{"formula": "WNb3", "sg": "P2/m", "xc": "DFT-LDA", "remark": "without LO-TO splitting", "highest zone-center phonon frequency [cm-1]": 247}
{"formula": "α-Zr", "case": "(10-10) plane strained biaxially by +1%", "xc": "MACE-MPA-0 (machine-learned potential)", "remark": "without LO-TO splitting", "highest zone-center phonon frequency [cm-1]": 99}
{"formula": "tetragonal TiHfCN", "sg": "#123", "case": "(001) plane strained biaxially by +2%", "xc": "PET-MAD-S 1.6 (machine-learned potential)", "remark": "without LO-TO splitting", "highest zone-center phonon frequency [cm-1]": 647}
{"formula": "trigonal Pb2MgSe2Te", "sg": "#164", "case": "uniaxial [0001] strain of +2.4%, laterally clamped", "xc": "GGA-PBEsol", "remark": "without LO-TO splitting", "highest zone-center phonon frequency [cm-1]": 207}